## SnCa2Se4 in Pbam
r2SCAN + SOC results
spin-orbit-induced spin splitting in the valence band: 0.00 meV
valence-band spin-splitting coefficient α: 0.00 eV Å
spin splitting of the conduction band: 0.00 meV
spin-splitting coefficient α_CB: 0.00 eV Å

## Ga6Cr4Se15 in Cm
r²SCAN results
effective mass of electrons: 7.30 m₀

## CrCoCuO4 in P4122
r2SCAN+U results
11 component of the elastic stiffness tensor in Voigt notation: 356 GPa
12 component of the elastic stiffness tensor in Voigt notation: 172 GPa
13 component of the elastic stiffness tensor in Voigt notation: 148 GPa
33 component of the elastic stiffness tensor in Voigt notation: 202 GPa
44 component of the elastic stiffness tensor in Voigt notation: 88.0 GPa
66 component of the elastic stiffness tensor in Voigt notation: 87.5 GPa

## AlGa3Zn4Ba2 in P-4m2
r²SCAN results
density of electronic states at ε_F: 0.42 per eV per atom

## InCo2La5 in Immm
r²SCAN results
magnetic moment: 0.00 Bohr magnetons per atom

## PmNd2Li3Se6 in C2/m
r²SCAN results
DOS effective mass m_d* of the conduction band: 1.1 m₀
N_c at 300 K: 3e+19 per cm³
gap to the next-higher conduction band: 0.55 eV
hole eff. mass: 0.74 m₀
hole DOS effective mass: 1.4 m₀
N_v at 300 K: 4.3e+19 per cm³

## HfCo4In in F-43m
r²SCAN results
formation energy per atom: -0.16 eV per atom

## 2H-VS2
r2SCAN+rVV10 results
valence-band hole effective mass within the ab plane: 1.5 m₀
effective mass of holes in the c direction: 0.78 m₀